First-principles data

(010)-oriented YRhGa surface [Pnma], 8.5 Å film
functional: SG4
remark: doubtful: it includes the strain energy of another functional's geometry
surface formation energy: 1.58 J/m^2

ordered SnMoS3.5Te0.5 [Cm], W_Mo defect, 1 in 6
functional: PET-OMat-S (machine-learned potential)
substitution energy E_sub: 0.13 eV

lanthanum sulfide [R-3c]
functional: r²SCAN
arithmetic mean of the Voigt and Reuss shear moduli: 18.94 GPa
E_Hill: 51.35 GPa
elastic constant C11: 97.92 GPa
elastic constant C12: 62.21 GPa
elastic constant C13: 43.56 GPa
elastic constant C33: 63.50 GPa

(010)-oriented ordered Cd0.2Hg0.2Zn0.6Te surface [Cm], 8.8 Å film
functional: HSE12s
ionization potential (IP): 5.74 eV

body-centered cubic sodium, Ti_Na defect, 1 in 32
functional: MS-B86bl
remark: doubtful: it includes the strain energy of another functional's geometry
substitution energy E_sub: 2.54 eV

Pt2CuIn [P4/mmm]
functional: r²SCAN
mean atomic volume: 15.5 Å^3/atom

(110)-oriented V2Mo surface [I4/mmm], 10.6 Å film
functional: r²SCAN+SOC
calculated band gap: 0.00 eV

Pd5HgAs [P4/mmm], neutral B interstitial, 28-atom cell, from the pure elements
functional: r²SCAN+D3(BJ)-ATM
defect formation enthalpy ΔHf: 0.68 eV

Y6AsSe5 [C2/m], N substituting for Se (site 2 of 3), 1 in 15
functional: HSE
substitution energy E_sub: 0.92 eV

RaAg2SiSe4 [I222], (001) surface, 4.2 Å film
functional: r²SCAN
average nearest-neighbor distance: 2.511 Å
height difference between the highest and lowest nuclei in the film: 2.818 Å
shortest interatomic distance d_min: 2.314 Å

(110)-oriented Hf2CrRh surface [P4/mmm], 9.0 Å film
functional: HISS
calculated band gap: 0.00 eV

(001)-oriented Pt3Ge2Si2 surface [C2/m], 10.0 Å film
functional: r²SCAN+SOC
work function Φ: 4.65 eV

TiNi5Cu2 [I4/mmm]
functional: r²SCAN
average DOS within approximately ±0.2 eV of the Fermi level: 0.686 states/eV per atom

PtRh2S4 [I4_1/amd]
functional: LDA
average DOS within approximately ±0.4 eV of the Fermi level: 0.536 states/eV per atom

MnRu5Ga4 [P4/mmm]
functional: r²SCAN
a-axis lattice constant: 2.997 Å
lattice parameter c: 14.96 Å
density: 10.37 g/cc
average nearest-neighbor distance: 2.584 Å
shortest interatomic distance d_min: 2.579 Å

CsRbAg2ZrTe4 [P2]
functional: HSE
a-axis lattice constant: 6.632 Å
b-axis length: 6.615 Å
lattice parameter c: 8.258 Å